Formula  Symmetry  System  Method  Remark  Result
one B atom on suspended h-BN monolayer with 6 O atoms substituted at the rim of a four-atom vacancy made of one N and its three neighbours  -  -  r2SCAN+rVV10  r2SCAN+rVV10 missed the one such barrier measured; the top is that of leaving the landing site, not of the opening itself; changing places with one of the sheet's atoms may be far easier  permeation barrier across the sheet relative to the landing site 2.37 eV; energy at the translocation transition state referenced to the gas-phase atom -0.13 eV; transition-state energy for passing through, relative to an adatom on the pristine sheet 0.50 eV
cubic TiN  Fm-3m  titanium-terminated (111) face, no reconstruction  RPBE on rescaled PBEsol geometries  not checked against measurements  surface energy (chemical potentials midway between the pure elements' limits) 3.1 J/m²
GaAl3P4  P-43m  interstitial Ru, an ordered alloy  r2SCAN with HSE06 band edges  a lower state may be missing; such peaks were too low in GaN  PL peak position for radiative hole capture by the 0 charge state 1.11 eV
adsorbed Cl atom on the Ru/Si-terminated RuSi(110) surface (CsCl-type lattice) pre-dosed with 14.4 F per nm²  -  in-plane cell area 0.97 nm²  rev-vdW-DF2  the surface itself rearranges; the layer rearranges into a lower form than its reference; an adsorbed state may be short-lived; the layer has a lower arrangement that the search missed; the search may have missed a lower arrangement of the layer; may include a further rebuilding of the surface; the layer is metastable  shortest Cl-Ru distance (adsorbate Cl, surface Ru) 2.37 Å